DFT results

- h-BN [P6_3/mmc, hexagonal], Al(B)–Be(B) pair, at the measured lattice, charge -1, atom: Al with 4 N at 1.75 to 2.01 Å, part of the defect: r2SCAN ΔSCF (remark: such values missed their lab check, which had only other elements) core-level Al 2p binding-energy shift (relative to Al on B's site at charge 0) -0.66 eV, initial-state part of the Al 2p shift (relative to Al on B's site at charge 0) -0.62 eV, final-state (screening) part of the Al 2p shift (relative to Al on B's site at charge 0) -0.04 eV
- a-Al2O3 on monolayer MoS2, Al atom (bonded to 3 O at 1.68 to 1.81 Å and 1 S at 2.41 Å; bonded to the added S; 2.0 Å into the amorphous Al2O3 from the interface) at S on O's site (charge +2; 0.6 Å into the amorphous Al2O3 from the interface) in a stack: r2SCAN ΔSCF on HSE06+D3(BJ) geometries (remark: atoms' shifts narrowly missed their lab check; one small model of the interface; includes a wider rearrangement of the stack; atoms move off their sites; the frozen core made Al's shifts 12% off in test molecules) core-level Al 2p binding-energy shift (relative to the mean line inside the amorphous Al2O3 without the defect) 0.29 eV
- fully strained Al0.25Ga0.75N on (0001) GaN, Al atom (bonded to 4 N at 1.89 to 1.91 Å; 3.9 Å from the defect's centre; 1.6 Å into the Al0.25Ga0.75N from the interface at the Ga face (0001) of GaN) at interstitial H (charge +1; 0.2 Å into the Al0.25Ga0.75N from the interface at the Ga face (0001) of GaN) in a stack: HSE06 ΔSCF (remark: atoms' shifts narrowly missed their lab check; one small model of the interface; the alloy is an ordered stand-in; the frozen core made Al's shifts 12% off in test molecules) core-level Al 2p binding-energy shift (relative to the same atom without the defect) 0.27 eV
- hexagonal La2O3 [P-3m1, trigonal], Al(La)–Sr(La) pair, charge -1, atom: Al with 4 O at 1.79 to 1.81 Å, part of the defect: HSE06 ΔSCF on r2SCAN geometries (remark: such values missed their lab check, which had only other elements) core-level Al 2p binding-energy shift (relative to Al on La's site at charge 0) -0.17 eV
- a-Al2O3/a-InGaZnO4 stack, Al atom (bonded to 4 O at 1.76 to 2.19 Å and 1 S at 2.16 Å; bonded to the added S; 3.1 Å into the amorphous Al2O3 from the interface) at an O vacancy with added S (charge 0; 5.3 Å into the amorphous Al2O3 from the interface) in a stack: HSE06 ΔSCF (remark: atoms' shifts narrowly missed their lab check; one small model of the interface; the frozen core made Al's shifts 12% off in test molecules) core-level Al 2p binding-energy shift (relative to the mean line inside the amorphous Al2O3 without the defect) -0.16 eV
- a-HfO2/a-Al2O3 stack, Al atom (bonded to 4 O at 1.70 to 1.84 Å; 2.6 Å from the defect's centre; 4.4 Å into the amorphous Al2O3 from the interface) at an O vacancy (charge +2; 5.1 Å into the amorphous Al2O3 from the interface) in a stack: PBEsol ΔSCF on HSE06 geometries (remark: atoms' shifts narrowly missed their lab check; one small model of the interface; includes a wider rearrangement of the stack; the frozen core made Al's shifts 12% off in test molecules) core-level Al 2p binding-energy shift (relative to the mean line inside the amorphous Al2O3 without the defect) 1.29 eV, initial-state part of the Al 2p shift (relative to the mean line inside the amorphous Al2O3 without the defect) 1.30 eV, final-state (screening) part of the Al 2p shift (relative to the mean line inside the amorphous Al2O3 without the defect) -0.01 eV
- a-Al2O3 between two TaN(001) contacts (4.8 extra O/nm²), Al atom (bonded to 1 F at 1.71 Å and 3 O at 1.75 to 1.79 Å; bonded to the added F; 3.5 Å into the amorphous Al2O3 from the electrode's outer plane) at interstitial F (2.0 Å into the amorphous Al2O3 from the electrode's outer plane) in a stack: r2SCAN ΔSCF (remark: atoms' shifts narrowly missed their lab check; one small model of the interface; the stack has a lower, rebuilt form; the frozen core made Al's shifts 12% off in test molecules) core-level Al 2p binding-energy shift (relative to the same atom without the defect) 0.51 eV
- aluminum nitride (AlN), Ga(Al)–V(N) pair, charge +3, atom: Al with 4 N at 1.83 to 2.20 Å and 3 Al at 2.64 Å, 2.6 Å from the defect: HSE06 ΔSCF on r2SCAN geometries (remark: such values missed their lab check, which had only other elements) core-level Al 2p binding-energy shift (relative to the perfect crystal) 1.76 eV
- monoclinic Ga2O3, Al(Ga)–Al(Ga) pair, charge 0, on the Ga site with 6 O at 1.94 to 2.08 Å, atom: Al with 6 O at 1.88 to 2.01 Å, part of the defect: r2SCAN ΔSCF (remark: such values missed their lab check, which had only other elements) core-level Al 2p binding-energy shift (relative to Al on Ga's site at charge 0) 0.02 eV, initial-state part of the Al 2p shift (relative to Al on Ga's site at charge 0) 0.02 eV, final-state (screening) part of the Al 2p shift (relative to Al on Ga's site at charge 0) 0.00 eV
- a-Al2O3/a-InGa3Zn2O8 stack, Al atom (bonded to 4 O at 1.77 to 2.01 Å and 1 N at 2.01 Å; bonded to the added N; 0.1 Å into the amorphous InGa3Zn2O8 from the interface) at N on O's site with added H (charge 0; 1.0 Å into the amorphous InGa3Zn2O8 from the interface) in a stack: HSE06 ΔSCF (remark: atoms' shifts narrowly missed their lab check; one small model of the interface; the frozen core made Al's shifts 12% off in test molecules) core-level Al 2p binding-energy shift (relative to the same atom without the defect) -0.10 eV
- α-Al2O3 [R-3c, rhombohedral], Ca(Al)–La(Al) pair, charge -1, atom: Al with 6 O at 1.78 to 2.04 Å, 3.0 Å from the defect: r2SCAN ΔSCF (remark: such values missed their lab check, which had only other elements) core-level Al 2p binding-energy shift (relative to the perfect crystal) -0.62 eV, initial-state part of the Al 2p shift (relative to the perfect crystal) -0.58 eV, final-state (screening) part of the Al 2p shift (relative to the perfect crystal) -0.04 eV
- SiO2 on the polar faces of Al0.25Ga0.75N, Al atom (bonded to 4 N at 1.79 to 1.90 Å; 1.8 Å from the defect's centre; 1.5 Å into the Al0.25Ga0.75N from the interface at the N face (000-1) of Al0.25Ga0.75N) at an N dangling bond (backed by two Ga and one Al) (charge -1; 1.0 Å into the Al0.25Ga0.75N from the interface at the N face (000-1) of Al0.25Ga0.75N) in a stack: r2SCAN ΔSCF on HSE06 geometries (remark: atoms' shifts narrowly missed their lab check; one small model of the interface; the frozen core made Al's shifts 12% off in test molecules) core-level Al 2p binding-energy shift (relative to the mean line inside the Al0.25Ga0.75N without the defect) -1.22 eV